formula & symmetry & system & theory & remark & result \\
\hline
SiSSe & #156 & freestanding sheet, 1-layer-thick film & r2SCAN+D3(BJ) & doubtful & orientationally averaged effective hole mass (harmonic average) 0.403 mₑ \\
In$_2$AlPAs$_2$ & #8 & - & PBE & - & orientationally averaged effective hole mass (harmonic average) 0.083 mₑ; Voigt–Reuss–Hill shear modulus 31.88 GPa; modulus of elasticity (Hill average) 80.79 GPa; VRH Poisson's ratio 0.267; empirically predicted hardness H$_V$ 4.814 GPa \\
MgGeSi$_2$O$_6$ & #146 & freestanding sheet, 2 monolayers & LDA & - & orientationally averaged effective hole mass (harmonic average) 6.121 mₑ \\
InS & C2/m & sheet, 1 layer & r2SCAN+D4 & - & orientationally averaged effective hole mass (harmonic average) 0.548 mₑ \\
Mg$_4$CdHgZn$_2$S$_8$ & #8 & - & PBEsol & - & orientationally averaged effective hole mass (harmonic average) 0.399 mₑ; alloy formation enthalpy from the Pm parent compounds Mg$_2$CdZnS$_4$ and Mg$_2$HgZnS$_4$ -0.039 meV per atom \\
InGa$_5$Al$_2$P$_6$Sb$_2$ & #42 & - & LDA & - & orientationally averaged effective hole mass (harmonic average) 0.166 mₑ \\
Na$_4$Ta$_3$SbO$_{12}$ & #2 & - & PBE & doubtful & orientationally averaged effective hole mass (harmonic average) 4.069 mₑ \\
NaBiSeTe & R3m & - & PBE & doubtful & orientationally averaged effective hole mass (harmonic average) 0.578 mₑ \\
BN & P-6m2 & sheet, 4 layers & rev-vdW-DF2 & - & orientationally averaged effective hole mass (harmonic average) 0.934 mₑ \\
ordered Sn$_{0.5}$Ge$_{2.5}$N$_4$ & #6 & - & PBEsol & doubtful & orientationally averaged effective hole mass (harmonic average) 4.595 mₑ \\
WTeMoO9 & P3m1 & - & PBEsol & doubtful & orientationally averaged effective hole mass (harmonic average) 1.520 mₑ \\
YSc$_3$Al$_2$N$_6$ & #6 & - & mBJ & - & orientationally averaged effective hole mass (harmonic average) 0.727 mₑ \\
Ga$_2$ScInO$_6$ & #146 & - & r²SCAN & doubtful & orientationally averaged effective hole mass (harmonic average) 1.923 mₑ \\
Al3InO6 & R3 & - & PBE & doubtful & orientationally averaged effective hole mass (harmonic average) 2.496 mₑ \\
ScGaO$_3$ & #155 & - & r²SCAN & doubtful & orientationally averaged effective hole mass (harmonic average) 1.419 mₑ \\
CaMgO4 & P21/c & - & PBEsol & - & orientationally averaged effective hole mass (harmonic average) 1.931 mₑ; Voigt–Reuss–Hill shear modulus 42.72 GPa; modulus of elasticity (Hill average) 114.0 GPa; VRH Poisson's ratio 0.334; polycrystalline longitudinal sound velocity 7.297 km/s \\
Na$_3$Li$_2$ReO$_6$ & #5 & - & PBEsol & doubtful & orientationally averaged effective hole mass (harmonic average) 6.120 mₑ \\
Cs$_4$Sb$_3$AsP$_2$ & #8 & - & LDA & - & orientationally averaged effective hole mass (harmonic average) 0.462 mₑ \\
Rb4IrCuC4 & P-3m1 & - & PBEsol & - & orientationally averaged effective hole mass (harmonic average) 0.600 mₑ \\
ordered Sc$_{0.5}$In$_{0.5}$N & #10 & - & PBE & - & orientationally averaged effective hole mass (harmonic average) 0.611 mₑ \\
Al$_2$InGaO$_6$ & #146 & - & mBJ & doubtful & orientationally averaged effective hole mass (harmonic average) 2.132 mₑ \\
YScAlN$_3$ & #47 & - & LDA & - & orientationally averaged effective hole mass (harmonic average) 0.382 mₑ \\
ordered Hf$_{0.25}$Ti$_{0.75}$O$_2$ & #38 & - & PBE & - & orientationally averaged effective hole mass (harmonic average) 1.521 mₑ \\
In$_5$GaSe$_5$S & #8 & - & PBE+D3(BJ) & - & orientationally averaged effective hole mass (harmonic average) 0.155 mₑ \\
BaSrSnTiO$_6$ & #216 & - & mBJ & doubtful & orientationally averaged effective hole mass (harmonic average) 1.378 mₑ \\
Ba$_2$ZrTiO$_6$ & #225 & - & PBEsol & doubtful & orientationally averaged effective hole mass (harmonic average) 1.189 mₑ \\
Ga$_2$AlInO$_6$ & #8 & - & PBE+D3 & doubtful & orientationally averaged effective hole mass (harmonic average) 3.903 mₑ \\
WMoS$_2$Se$_2$ & #8 & freestanding sheet, 2 monolayers & PBE+D3(BJ) & - & orientationally averaged effective hole mass (harmonic average) 1.114 mₑ \\
TiGe$_2$O$_6$ & #15 & - & PBEsol & doubtful & orientationally averaged effective hole mass (harmonic average) 2.461 mₑ \\
Cr$_2$ICl$_2$Br$_3$ & - & freestanding sheet & PBE & - & orientationally averaged effective hole mass (harmonic average) 3.393 mₑ; largest local magnetic moment (spin contribution) 2.771 μB \\
Li$_4$Si$_2$PN$_3$ & #38 & - & vdW-DF-cx & - & orientationally averaged effective hole mass (harmonic average) 0.920 mₑ \\
ordered Ga$_{0.375}$Al$_{0.625}$As & #8 & - & r²SCAN & - & orientationally averaged effective hole mass (harmonic average) 0.204 mₑ \\